Zn₃Al₄Ga in R-3m, No. 166 | DFT (r2SCAN) (remark: doubtful: the cell and its end members may not have kept one structure) | formation energy referenced to the R-3m phases of Zn₃Ga₅ and Zn₃Al₅ -1.119 meV atom⁻¹
Zn3AlGa4 in R-3m | DFT (r2SCAN) (remark: doubtful: the cell and its end members may not have kept one structure) | formation energy referenced to the R-3m phases of Zn₃Ga₅ and Zn₃Al₅ 13.96 meV atom⁻¹